First-principles data

Within r2SCAN meta-GGA, Sr4PtTi3O12 (P4/m, No. 83) is found to have a mean net atomic charge of Sr from Bader analysis of 1.63 e, a mean net atomic charge of Pt from Bader analysis of 1.67 e, a mean net atomic charge of Ti from Bader analysis of 2.32 e and a mean net atomic charge of O from Bader analysis of -1.26 e.
Within r2SCAN meta-GGA, La3Cu2Al3 (Cmcm) is found to have a 5d orbital population per La atom (occupied states) of 2.3, a lanthanum 5d band centre (filled states only, Fermi level at zero) of -1.81 eV, a 4f orbital population per La atom (occupied states) of 0.1, a lanthanum 4f band centre (filled states only, Fermi level at zero) of -1.24 eV, a 3d orbital population per Cu atom (occupied states) of 9.7 and a copper 3d band centre (filled states only, Fermi level at zero) of -3.14 eV.
Sr3In8Al3 (Immm, No. 71) was studied in r2SCAN meta-GGA, where its ε″ (interband, 0.5 eV) equals 79, its ε″ (interband, 0.75 eV) equals 61, its ε″ (interband, 1 eV) equals 45, its ε″ (interband, 1.25 eV) equals 40, its ε″ (interband, 1.5 eV) equals 32 and its ε″ (interband, 2 eV) equals 28.
Mg3Ag4In (R-3m, No. 166) was studied in r2SCAN meta-GGA, where its bulk modulus equals 75 GPa.
FePd5Pt6 (Immm) was studied in r²SCAN + spin-orbit coupling, where its magnetic anisotropy constant K equals 3.11 MJ/m³, its anisotropy energy E_ani equals 3.5 meV per magnetic atom, its μ₀H_a equals 17 T, its magnetic hardness parameter κ equals 4.36, its BH_max limit equals 41 kJ/m³ and its μ₀M_spin equals 0.45 T.
La2ScPt4Zn3 (P-4m2, No. 115) was studied in r2SCAN meta-GGA, where its volume-normalised absorption cross-section of a small spherical particle in water over 400–700 nm equals 21 μm²/μm³ and its volume-normalised absorption cross-section of a small spherical particle in water over 700–1350 nm equals 5.6 μm²/μm³.
Within r2SCAN meta-GGA, Dy3Rh4Ge13 (Pm-3n, No. 223) is found to have a nearest-neighbour Rh–Ge distance of 2.48 Å, a distance between nearest germanium atoms of 2.62 Å and a nearest-neighbour Dy–Ge distance of 3.11 Å.
Sr2ZnPoO6 (C2/m, No. 12) was studied in r2SCAN meta-GGA, where its nearest-neighbour Po–O distance equals 2.04 Å, its nearest-neighbour Zn–O distance equals 2.08 Å and its nearest-neighbour Sr–O distance equals 2.51 Å.
RbInVCl6 (P-31c, No. 163) was studied in r²SCAN+U+rVV10, where its ΔHf equals -1.67 eV/atom.
Within r2SCAN meta-GGA, MnPt5Sb (P4/mmm, No. 123) is found to have a volume magnetization μ0M of 0.46 T and a spin polarization P at the Fermi energy of 19 %.
Within r²SCAN+rVV10, Pb(NH3)2F2 (C2/m, No. 12) is found to have a mean Pb Bader volume of 23.2 Å3, a mean N Bader volume of 18.8 Å3, a mean H Bader volume of 3.7 Å3 and a mean F Bader volume of 17.5 Å3.
Zr2Au3Al (Fmmm, No. 69) was studied in r2SCAN meta-GGA, where its CIE L* equals 82, its CIELAB red-green coordinate a* equals -2, its CIELAB yellow-blue coordinate b* equals 5 and its chroma in the CIE L*a*b* colour space equals 6.
Within r2SCAN meta-GGA, Sr3TcO6 (P2_1/c, No. 14) is found to have a 4d orbital population per Tc atom (occupied states) of 4.3, a technetium 4d band centre (filled states only, Fermi level at zero) of -5.51 eV, a 2p orbital population per O atom (occupied states) of 5.1 and an oxygen 2p band centre (filled states only, Fermi level at zero) of -3.33 eV.
Within r2SCAN meta-GGA, Y6SnGe2S3 (C2/m) is found to have a bulk modulus of 71 GPa.
Within r2SCAN meta-GGA, Ni5As (C2/m, No. 12) is found to have a ρλ figure of merit along the worst transport axis of 20.8 ×10⁻¹⁶ Ω m².
CaH4C4O6 (C2221) was studied in r2SCAN meta-GGA, where its density of states effective mass for electrons equals 6.6 m₀, its conduction-band effective DOS at 300 K equals 4.3e+20 cm^-3, its energy difference between the first and second conduction bands equals 0.00 eV, its hole eff. mass equals 7.6 m₀, its hole density-of-states effective mass equals 8.9 m₀ and its valence-band effective DOS at 300 K equals 6.6e+20 cm^-3.
Ni3In4 (C2/m, No. 12) was studied in r2SCAN meta-GGA, where its ρλ figure of merit along the worst transport axis equals 14.5 ×10⁻¹⁶ Ω m².
Within r²SCAN+rVV10, Y6Bi2As3Te (C2/m) is found to have a daylight transmittance of a 10 nm film of 41 %, a hyperbolic bandwidth of 0.00 eV and a mean ε2 over 800–2500 nm (interband only, no Drude term) of 3.9.
Within r2SCAN meta-GGA, PbPa2MoO8 (Cmmm, No. 65) is found to have a ΔHf of -2.85 eV/atom.
Within r²SCAN+U+rVV10, RaFeBr4 (I4_122, No. 98) is found to have a density of states effective mass for electrons of 12 m₀, a conduction-band effective DOS at 300 K of 9.9e+20 cm^-3, an energy offset of the next same-spin conduction band of 0.23 eV, a hole eff. mass of 10 m₀, a hole density-of-states effective mass of 9.1 m₀ and a valence-band effective DOS at 300 K of 6.8e+20 cm^-3.
CaPbMo2O8 (P-3m1) was studied in r2SCAN meta-GGA, where its mean net atomic charge of Ca from Bader analysis equals 1.67 e, its mean net atomic charge of Pb from Bader analysis equals 1.54 e, its mean net atomic charge of Mo from Bader analysis equals 2.71 e and its mean net atomic charge of O from Bader analysis equals -1.08 e.
Within r2SCAN meta-GGA, C49 hafnium disilicide is found to have a 5d orbital population per Hf atom (occupied states) of 3.5, a hafnium 5d band centre (filled states only, Fermi level at zero) of -3.51 eV, a 3p orbital population per Si atom (occupied states) of 2.8 and a silicon 3p band centre (filled states only, Fermi level at zero) of -4.45 eV.
Within r2SCAN meta-GGA, YOS (Cmce, No. 64) is found to have an energy above the convex hull of 38 meV per atom, a cohesive energy of 6.20 eV/atom and a density ρ of 4.57 g/cm³.
CsNaSnF6 (Pbcn, No. 60) was studied in r2SCAN meta-GGA, where its 2p orbital population per F atom (occupied states) equals 5.7 and its normalized first moment of the occupied F 2p projected density of states about the VBM equals -0.99 eV.